[PBEsol] monoclinic Rb4AuBr2Cl in P2/m (remark: doubtful): hole effective mass (harmonic mean over directions) = 2.010 m0